W2MoSi6 [Fmmm], Cr substituting for W, 1 in 6
functional: DFT-PBE
average DOS within approximately ±0.4 eV of the Fermi level: 0.145 states/eV per atom

PdBi [P63/mmc], Pb substituting for Bi, 1 in 16
functional: DFT-PBE
average DOS within approximately ±0.4 eV of the Fermi level: 0.513 states/eV per atom

Co3NiSi8 [I4/mmm]
functional: DFT-r2SCAN
average DOS within approximately ±0.4 eV of the Fermi level: 0.246 states/eV per atom

La2NP [R-3m]
functional: DFT-PBE
average DOS within approximately ±0.4 eV of the Fermi level: 0.163 states/eV per atom

FeCo3S8 [R-3], chlorine dopant on a sulfur site (next to 3 Co and 1 S), 1-in-16 replacement
functional: DFT-PBE
average DOS within approximately ±0.4 eV of the Fermi level: 0.481 states/eV per atom
spin polarization near E_F: 41.32 %
total magnetization of the cell: 4.935 μB
largest atomic spin magnetic moment: 0.839 μB

InAl3N2AsP [Pm]
functional: DFT-r2SCAN
average DOS within approximately ±0.4 eV of the Fermi level: 0.070 states/eV per atom

FeCo2B [Pnma], Mn substituting for Fe, 25% Mn
functional: DFT-PBEsol
average DOS within approximately ±0.4 eV of the Fermi level: 0.943 states/eV per atom
spin polarization near E_F: -42.23 %
total magnetization of the cell: 18.17 μB
largest atomic spin magnetic moment: 2.624 μB

CsCl-type thorium monoarsenide
functional: DFT-r2SCAN
average DOS within approximately ±0.4 eV of the Fermi level: 0.698 states/eV per atom
Hill-averaged shear modulus G_H: 36.01 GPa
polycrystalline Young's modulus (Hill): 96.58 GPa
elastic tensor component C11: 165.9 GPa
elastic tensor component C12: 69.16 GPa
elastic tensor component C44: 29.51 GPa

monostrontium ruthenate [Cmcm], neutral ruthenium vacancy, cell size N_atoms = 30
functional: DFT-PBE
average DOS within approximately ±0.4 eV of the Fermi level: 0.733 states/eV per atom

Ti2CN [R-3m], oxygen dopant on a nitrogen site, x_O = 14.3%
functional: DFT (LDA)
average DOS within approximately ±0.4 eV of the Fermi level: 0.337 states/eV per atom

GeSe2 [P-3m1], P substituting for Se, 5.56% P
functional: DFT (LDA)
average DOS within approximately ±0.4 eV of the Fermi level: 0.364 states/eV per atom

MoReS4 [Pmma]
functional: DFT-PBE
average DOS within approximately ±0.4 eV of the Fermi level: 0.416 states/eV per atom

TiP-type zirconium monoarsenide [P63/mmc], neutral arsenic vacancy (site 1 of 2), cell size N_atoms = 32
functional: DFT-r2SCAN
average DOS within approximately ±0.4 eV of the Fermi level: 0.452 states/eV per atom

HfTa3C4 [Pm-3m], neutral Ta-on-Hf antisite, 32-atom cell
functional: DFT-r2SCAN
remark: doubtful
average DOS within approximately ±0.4 eV of the Fermi level: 0.313 states/eV per atom

TaIrSi [Pnma]
functional: rev-vdW-DF2
average DOS within approximately ±0.4 eV of the Fermi level: 0.332 states/eV per atom

In5N2As3 [Cm], iron dopant on an indium site (site 2 of 5), 1-in-15 replacement
functional: DFT-PBEsol
average DOS within approximately ±0.4 eV of the Fermi level: 0.244 states/eV per atom
spin polarization near E_F: -30.35 %
total magnetization of the cell: 4.159 μB
largest atomic spin magnetic moment: 3.143 μB